amorphous Al2O3 with 7.2 OH per nm², Mo(C6H6)2 adsorbed on a full inhibitor layer of (dimethylamino)trimethylsilane (bound by SiMe3(NMe2) + H* → SiC3H9* + C2H7N; 2.7 per nm²), 1.11 nm² cell, gas at 10 Pa by transition-state theory on rev-vdW-DF2//r2SCAN+rVV10 (remark: not checked against measurements; a structure isn't fully relaxed; one patch of a glass that a learned potential made; the slab has a lower form; with estimated vibrations) → base-10 logarithm of the equilibrium fractional coverage of the intact adsorbate at 250 °C, without reactions -8.1
the aqueous cleavage of the Si-O bond of SiF3-OSi(CH3)3 (a cluster model of a silylated oxide or low-k film) by HF2⁻, 3 further explicit waters, etchant at 1 mol/L, associative path by PBE0-D3(BJ)/SMD//B3LYP-D4 (remark: this method missed its lab check; the change with temperature is unreliable; rough, as its top isn't a saddle) → common logarithm of the transition-state theory (TST) rate per bond per second in 1 molar etchant at 80 °C 6.3
4H-SiC, P_Si–N_i pair, 4H polytype, charge 0, Cs symmetry, local vibrational mode: the 2nd highest of 3 by r²SCAN (remark: may lie within the host's longitudinal optical band) → harmonic frequency 1002 1/cm, harmonic vibrational frequency with the defect's ¹⁴N replaced by ¹⁵N 993 1/cm, harmonic vibrational frequency with carbon-13 substituted for carbon-12 at a neighbouring site 1.42 Å from the defect's nitrogen atom 987 1/cm
interstitial H at the coincidence interface of NiAl(110) with bcc Ta(110), one solute atom per 0.70 nm², with Ta strained 0.1% and 0.1% to fit a 2:3 surface-cell match at 0° rotation by RPBE (remark: the same calculation in r2SCAN missed its lab check; an idealized interface, with no sites tried inside the Ta; the conductor would break within itself first) → Δ(2γ_int) per solute atom in the Rice-Wang model, solute on the Ta fracture surface (negative = embrittling) -0.74 eV
Ti_6 cluster on the clean TiC(100) surface, most stable configuration found, no reaction with the surface by GGA-PBEsol (remark: the same calculation in r2SCAN+rVV10 missed its lab check; a larger cell may hold a lower, longer shape; rests on an intact structure that is metastable against reacting with the surface) → −E_form per atom of the adsorbed cluster, relative to isolated adatoms (positive = stable) 0.62 eV, detachment energy of one atom to an isolated adatom 0.86 eV, formation energy per atom with respect to bulk metal 0.65 eV, cluster binding energy per atom with respect to atoms in vacuum (> 0 if bound) 5.17 eV, splitting energy into 4-atom + 2-atom adsorbed clusters 1.02 eV, splitting energy into 3-atom + 3-atom adsorbed clusters 0.71 eV
Co at the Ir(111)/TiN(111) coincidence interface with Ti-terminated TiN, Ir-site substitutional solute 1.2 Å off the interface plane, 1 solute per 1.02 nm², 16:13 surface-cell ratio, 13.9° in-plane rotation, TiN under 0.8% and 0.8% strain by r²SCAN (remark: not checked against measurements; an idealized interface, with no sites tried inside the TiN) → energy of the segregated solute minus that of the solute on a substitutional site in bulk Ir 0.12 eV
gaseous MoO2HCl, name: chlorohydridodioxomolybdenum by binary-encounter-Bethe (BEB) theory on Hartree-Fock orbitals with an ωB97M-V threshold (remark: not checked against measurements; Hartree-Fock's electronic state may differ from DFT's) → total electron-impact ionization cross section at 15 eV 0.610 Å², total electron-impact ionization cross section at 20 eV 2.58 Å², total electron-impact ionization cross section at 30 eV 5.68 Å², total electron-impact ionization cross section at 50 eV 8.45 Å², total electron-impact ionization cross section at 70 eV 9.30 Å², total electron-impact ionization cross section at 100 eV 9.39 Å²
amorphous TiO2 with 4.1 OH per nm², reaction O-H* + Ru(chd)(CO)3 → O-Ru(CO)3(chd·H)* (Ru(chd)(CO)3 = tricarbonyl(1,3-cyclohexadiene)ruthenium), 1.46 nm² cell, gas at 10 Pa by transition-state theory on rev-vdW-DF2//r2SCAN+rVV10 (remark: this method missed its lab check on sticking probabilities; one patch of a glass that a learned potential made; the product can fall back, so it assumes a further step that takes 1 s) → base-10 logarithm of the per-site net rate in s⁻¹ at 150 °C, assuming no competing reactions -7.3, base-10 logarithm of the per-site net rate in s⁻¹ at 250 °C, assuming no competing reactions -8.9, base-10 logarithm of the per-site net rate in s⁻¹ at 350 °C, assuming no competing reactions -9.9, base-10 logarithm of the per-site net rate in s⁻¹ at 450 °C, assuming no competing reactions -10.7